DFT results

r2SCAN+rVV10 gives the band of the Si-O stretch of O bonded to Hf and Si (one mode per cell) at the reacting site after the step Hf-O-H* + Ti(OMe)4 → Hf-O-Ti(OMe)3* + MeOH (earlier: HfCl4 binds at O-H and loses Cl as HCl, then H2O replaces the grafted group's Cl with OH, releasing HCl (three times)) on α-cristobalite SiO2(101) surface with 4.9 single silanol groups per nm² (cell area 1.6 nm²) (remark: the product may have lower forms) an average length of the stretching bonds of 1.601 Å, a bond-parallel Cartesian force constant k_∥ between the two bonded atoms of 27.6 eV/Å² and a weight of the assigned motion in the band of 53 %.